First-principles data

NiAgS4 in P2/c, neutral S vacancy (site 2 of 2), 24-atom cell, from the pure elements; r²SCAN+rVV10; ΔEf 1.07 eV
Hg₂SnGeAs₂P₂ in C2, no. 5; DFT-HSE06 (remark: doubtful: it includes the strain energy of another functional's geometry); Hg₂SnGeAs₄–Hg₂SnGeP₄ mixing energy (I4̄ endmembers as reference) 8.834 meV atom⁻¹
W₂TiVO₈ in Imm2, no. 44; DFT-PBEsol; cell volume per atom 10.6 Å^3/atom
TiSn2S6 in R-3, sheet, 1 layer; r²SCAN+D3(BJ); EA 6.22 eV